According to LDA + Kubo-Greenwood on PBEsol geometries, randomly distributed O interstitials in Al₃Sc (scandium trialuminide) (Pm3̄m, No. 221) (5.8 defects per 100 lattice sites, static lattice, directionally averaged) (remark: not checked against measurements) has a residual resistivity of 85.5 μΩ cm and a residual resistivity per defect concentration of 15 μΩ cm per % of sites.
At the LDA + Kubo-Greenwood on PBEsol geometries level, a random distribution of Al on the Cu sublattice of Cu (copper) (Fm3̄m, No. 225) (5.8 defects per 100 lattice sites, static lattice, directionally averaged) (remark: not checked against measurements) shows a residual resistivity of 4.8 μΩ cm and a residual resistivity per defect concentration of 0.83 μΩ cm per % of sites.
At the r2SCAN + Kubo-Greenwood on PBEsol geometries level, randomly distributed C interstitials in NiSi₂ (nickel disilicide) (Fm3̄m, No. 225) (2.9 defects per 100 lattice sites, static lattice, directionally averaged) (remark: not checked against measurements; over 15% unsure, as the sampled cells differ; many defects may have changed form on relaxing) shows a residual resistivity of 71.6 μΩ cm and a residual resistivity per defect concentration of 25 μΩ cm per % of sites.
According to PBEsol + Kubo-Greenwood, amorphous Rh65B35 (melt-quenched, atoms at rest) (remark: the same calculation in r2SCAN missed its lab check on glasses; not fully relaxed; a learned potential made the glass) has a residual resistivity of 105 μΩ cm.